Simulation summary

crystal  case  method  remark  core-level Ga 2p3/2 binding energy (from the vacuum level of the adsorbate-free surface, calibrated to one measured line) [eV]
clean β-Ga₂O₃(010) surface  surface Ga atom (bonded to 3 O, and to Cl of the adsorbate; 0.2 Å below the adsorbate-free surface's top heavy atom) beside intact adsorbed HfCl4, θ = 0.73 nm⁻²  r²SCAN ΔSCF on r²SCAN+rVV10 geometries  its lab check passed, but had no case like this; the surface is metastable, as it has a lower form; its calibration, in a metal, may not carry over; at best metastable, as a reacted form is lower; a bond of the surface opens  1123.36
clean GaN(10-10) surface  surface Ga atom (bonded to 4 N, and to Al of the adsorbate; 1.1 Å below the adsorbate-free surface's top heavy atom) beside reacted AlMe2Cl (split into CH3AlCl (on Ga and N) and CH3 (on Ga)), θ = 1.01 nm⁻²  HSE06 ΔSCF on r²SCAN+rVV10 geometries  its lab check passed, but had no case like this; its calibration, in a metal, may not carry over; other products may be lower  1121.76